First-principles data

Q: What does GGA-PBEsol give for Na$_{6}$S$_{2}$HCl in No. 5?
A: The energy of formation is -0.92 eV/atom.

Q: What does GGA-PBE give for Co$_{9}$Zr$_{2}$Y in No. 160?
A: The energy of formation is -0.21 eV/atom.

Task: estimate the rev-vdW-DF2 result for PdSeS in No. 29.
Answer: volume 20.2 Å³/atom

Task: estimate the PBE+U result for Sn$_{2}$PbBaO$_{6}$ in No. 107 (remark: doubtful).
Answer: hole mass (harmonic mean over directions) 1.220 m_e

Q: What does PET-OMat-S (machine-learned potential) give for CrCuTe$_{2}$ in No. 164?
A: The elastic constant C44 is 14.80 GPa, the Poisson's ratio (Hill average) is 0.390, the longitudinal speed of sound in a polycrystal is 3.475 km/s, the transverse speed of sound in a polycrystal is 1.477 km/s and the elastic Debye temperature is 178.6 K.

Task: estimate the LDA result for AlGa in No. 166 (-3% equibiaxial strain in (10$\bar{1}$0)).
Answer: density of states within about 0.2 eV of the Fermi level 0.359 states/eV per atom and mean in-plane stress, positive in tension -1.079 GPa

Q: What does r²SCAN give for Pb$_{2}$SbBr in No. 156?
A: The volume is 38.7 Å³/atom.

Task: estimate the PBE+D3(BJ) result for PtSTe in No. 11.
Answer: density of states within about 0.4 eV of the Fermi level 0.293 states/eV per atom